First-principles data

At the PBEsol level, CoPt2Pd (space group R-3m) shows a magnetic moment of 0.75 μB per atom.
At the HSE06 level, the (010) surface of IrCo5Al6 (space group Cmmm) (6.1 Å film) shows a calculated band gap of 0.00 eV.
At the TASK level, Co2HfCSi (space group Cmcm) shows a density of states within about 0.4 eV of the Fermi level of 0.672 states/eV per atom.
According to r²SCAN+D3(BJ), Br substituting for Te in ZnSb2Te (space group R3m) (1 in 7) has a lattice constant a of 4.208 Å, a lattice constant c of 24.45 Å, a mean distance from the doped site to its 3 nearest neighbours of 2.615 Å and a change in volume per atom of 0.644 %.
According to r2SCAN, a Sb atom occupying a Se lattice site (Sb_Se) (next to 5 Ba and 1 Ca) in ordered Ba0.75Ca0.25Se (space group Cmmm) (1 in 16) (remark: doubtful) has a largest spin moment on one atom of 0.529 μB.
At the r2SCAN level, a Si atom occupying a Ge lattice site (Si_Ge) in Sc3NiGa3Ge2 (space group P31m) (1 in 6) shows a density of states within about 0.4 eV of the Fermi level of 0.454 states/eV per atom.
According to HSE06+D3(BJ), Bi2Sb4SeTe8 (space group C2/m) has an electron effective mass of 0.11 electron masses.
At the r²SCAN+SOC level, the (110) surface of MgLa2Al (space group Fm-3m) (10.8 Å film) shows a density of states within about 0.2 eV of the Fermi level of 0.797 states/eV per atom.
According to optB88-vdW, the (100) surface of RbZnInAs2 (space group C2/m) (20.2 Å film) (remark: doubtful: it includes the strain energy of another functional's geometry) has a surface energy of 0.48 J/m².
At the optPBE-vdW level, the (10-10) surface of Au5CuSn6 (space group P-31m) (12.9 Å film) shows a work function of 4.54 eV.
At the SG4 level, the (100) surface of Sc2Zn2Al (space group P4/mbm) (6.7 Å film) shows a work function of 3.20 eV.
According to r²SCAN+D3(BJ), a two-dimensional structure of Pd2GeO6 (space group C2/m) (1 layer) has a cleavage energy of 0.39 J/m².
According to HSE06, a W atom occupying a vanadium lattice site (W_V) (site 2 of 4) in HfTa3V4C8 (space group Pm) (1 in 8) (remark: doubtful: it includes the strain energy of another functional's geometry) has a substitution energy of 1.24 eV.
According to r2SCAN, NbSi (space group P213) has a volume of 16.0 Å³ per atom.
At the PBEsol level, the (100) surface of ScMnRuSi2 (space group I-4m2) (5.8 Å film) shows a work function of 4.43 eV.
According to PBEsol, SrRhGa3 (space group I4mm) (remark: without LO-TO splitting) has a highest zone-center phonon of 226 cm⁻¹.
At the PBEsol level, the neutral Br vacancy (V_Br) in Tl6SBr4 (space group P4/mnc) (44-atom cell, from the pure elements) shows a formation energy of 2.91 eV.
At the rVV10 level, the neutral Mg vacancy (V_Mg) in SrMg4Ge3 (space group P4/mmm) (32-atom cell, from the pure elements) (remark: doubtful: it includes the strain energy of another functional's geometry) shows a formation energy of 0.71 eV.
At the PBEsol level, a Ni atom occupying a Li lattice site (Ni_Li) (site 2 of 2) in Cs2Li3GaO4 (space group Ibam) (1 in 12) shows a net spin moment of the cell of 1 μB and a largest spin moment on one atom of 0.855 μB.
According to PBEsol, a (010) film of WIrCo2 (about 9 Å thick ({10-10} on the underlying hexagonal axes), with Ru for the outermost Ir) has a work function of 4.82 eV.
At the PBEsol level, Ni8InAu3Zn4 (space group Immm) shows a volume of 12.8 Å³ per atom.
According to r2SCAN, the (110) surface of BaGeAs2 (space group I-42d) (10.5 Å film) has an electron affinity of 3.05 eV.
At the r²SCAN+D3(BJ) level, a neutral O interstitial in In5AlN5As (space group P1) (24-atom cell) shows a density of states within about 0.4 eV of the Fermi level of 0.056 states/eV per atom.
According to PBEsol, the (11-20) surface of Mg2YCu2Ge2 (space group R-3m) (4.2 Å film) has a work function of 3.91 eV.
According to GW (G0W0 from r²SCAN), Cs2TiBr5I (space group I4mm) has a calculated widest gap near the Fermi level of 3.321 eV and a calculated gap between filled and empty levels of 3.321 eV.
In experiments on bulk Hf2InC (211 MAX phase, P63/mmc), the band gap is 0 eV (a metal, no gap). According to HSE06, the (11-20) surface of Hf2InC (space group R3m) (6.6 Å film) has a calculated band gap of 0.00 eV.
According to r2SCAN, Na4CdAs2 (space group R-3m) has a formation energy of -0.52 eV per atom.
At the r²SCAN+rVV10 level, the (110) surface of BaMnAs2O8 (space group C2/m) (8.9 Å film) (remark: not the ground state) shows a largest spin moment on one atom of 2.249 μB.
At the r2SCAN level, Nb3VO8 (space group Pm) shows a density of 5.081 g/cm³, a mean distance to the nearest neighbour of 1.965 Å, a lattice constant a of 4.931 Å, a lattice constant b of 3.068 Å, a lattice constant c of 9.886 Å and a β of the conventional cell of 90.88 °.
According to r2SCAN, MgLaRhGe2 (space group I-4m2) has a volume of 19.8 Å³ per atom.
At the r2SCAN level, Mg substituting for Ti in L12 TiPt3 (space group Pm-3m) (1 in 8) (remark: doubtful) shows a substitution energy of 0.07 eV.
At the HSE06 level, Co substituting for Te (site 2 of 5) in Ga7Te10 (space group R32) (1 in 20) (remark: doubtful: it includes the strain energy of another functional's geometry) shows a substitution energy of 1.61 eV.